Calculated properties

With r2SCAN+rVV10//rev-vdW-DF2, we obtain for the elementary step CH2CHCHCH* + * → CHCHCHCH* + H* on tetragonal MoSi2(112) with Si termination (remark: the same calculation in rev-vdW-DF2 missed its lab check; the surface itself rearranges) an activation barrier from the adsorbed reactant of 1.52 eV.

Calculations on the decomposition of adsorbed MoO2(NH2) to adsorbed MoO2 and NH2 over the Mo/N-terminated (001) surface of β-Mo2N with rev-vdW-DF2 (remark: this method missed its lab check) yield an activation barrier from the adsorbed reactant of 0.66 eV.

Calculations on the elementary step SiHF3* + * → SiF3* + H* on NiSi2(111) with Si termination with r2SCAN+rVV10//rev-vdW-DF2 (remark: the same calculation in rev-vdW-DF2 missed its lab check) yield an activation barrier from the adsorbed reactant of 0.69 eV and an energy of the transition state relative to the gas-phase reactant of 0.46 eV.

Calculations on the reaction Cu(acac)2* → Cu(CH3C(O)CHC(CH2)O)(acac)* + H* on Al-terminated θ-CuAl2(001) precovered with 5.5 CH3 per nm² (1.83 nm² cell, acac: acetylacetonate) with RPBE//rev-vdW-DF2 (remark: a bond is so stretched that an adsorbate may be little more than its pieces; the layer rearranges into a higher form than its reference, and a lower one may exist; the surface itself rearranges; the reactant is unbound in this method, so this means little) yield an activation barrier from the adsorbed reactant of 1.12 eV.